Simulation summary

crystal & space group & case & functional & volume [Å^3/atom] \\
\hline
trigonal CuCo & P3m1 & - & PET-OMat-S (machine-learned potential) & 11.3 \\
rhombohedral GaAl$_{3}$P$_{3}$As & R3m & +1% uniaxial strain along [0001] & MACE-MPA-0+D3(BJ) (machine-learned potential) & 20.9 \\
tetragonal Na$_{3}$V$_{6}$N$_{11}$ & P4bm & -3% uniaxial strain along [100] & DFT-r2SCAN & 13.7 \\
rhombohedral Pd$_{4}$GeSi$_{3}$ & R3 & - & PET-OMat-S (machine-learned potential) & 15.0 \\